hexagonal sodium hydrogen phosphoramidate (NaPO3NH3) (P6_3, #173), sodium vacancy
functional: HSE06 hybrid DFT
remark: further charges may be stable
E(-/0) - E_VBM: 0.62 eV
E_CBM - E(-/0): 6.44 eV

trigonal O2SSeSr2Zn2 (P3m1, #156), nitrogen-on-sulfur substitution
functional: r²SCAN with HSE06 band edges
remark: further charges may be stable
E(-/0) - E_VBM: 1.02 eV
E_CBM - E(-/0): 2.08 eV

monoclinic HfSe3Tl2 (P2_1/m, #11), fluorine-on-selenium substitution, atomic position 2e: 0.13, 0.25, 0.69
functional: HSE06 hybrid DFT
E(0/+) - E_VBM: 1.01 eV
E_CBM - E(0/+): 0.01 eV

monoclinic BClO7Tm4 (P2_1/c, #14), zirconium-on-thulium substitution, atomic position 4e: 0.07, 0.62, 0.41
functional: HSE06 hybrid DFT
remark: 4f levels left out
E(0/+) - E_VBM: 5.30 eV
E_CBM - E(0/+): 1.24 eV
E(-/0) - E_VBM: 5.71 eV
E_CBM - E(-/0): 0.82 eV
E(2-/-) - E_VBM: 6.03 eV
E_CBM - E(2-/-): 0.50 eV